Simulation summary

At the RPBE//r2SCAN+rVV10 level, the etch step HBr(g) → Br (on 1 Al) + H (on 1 O), with the surface's O-Al and O-Al parted (HBr splitting its H-Br bond, starting over Al and O) on amorphous Al2O3 with 7.2 F per nm² (1.11 nm² cell) (remark: not checked against measurements; one patch of a glass that a learned potential made; other bonds change too; the surface is metastable, as it has a lower form) shows an energy of the same dissociation from the separated reactants to its lowest product found, which may be bonded otherwise than in the equation of -0.43 eV.